Simulation summary

Calculations on K2NiF4-type Ca2O4Si (biaxially strained by +2% in the (110) plane, cell otherwise fixed) with r2SCAN (remark: doubtful) yield a hole effective mass (harmonic mean over directions) of 1.097 m_0. Calculations on ordered Hf0.5Ti0.5I4 (space group P2) with PBE+D3(BJ) yield a hole effective mass (harmonic mean over directions) of 0.565 m_0. Calculations on BiNbO6Sr2 (space group I4/m) (under 2.5 GPa) with mBJ yield a hole effective mass (harmonic mean over directions) of 0.438 m_0. Calculations on Mg2O6VY (space group Cc) with PBE yield a hole effective mass (harmonic mean over directions) of 5.422 m_0. With PBE, we obtain for LaO6Y3 (space group R3) a hole effective mass (harmonic mean over directions) of 1.765 m_0. Calculations on ordered Cd0.75Zn0.25Se (space group P3m1) (biaxially strained by -2.25% in the (0001) plane, cell otherwise fixed) with PBE+D3(BJ) yield a hole effective mass (harmonic mean over directions) of 0.214 m_0. Calculations on ClLuO4Y2 (space group P4/mmm) with PBE yield a hole effective mass (harmonic mean over directions) of 1.165 m_0. Calculations on O10Ta3V (space group Amm2) (-0.8% isotropic strain within the (001) plane) with r2SCAN (remark: doubtful) yield a hole effective mass (harmonic mean over directions) of 2.597 m_0.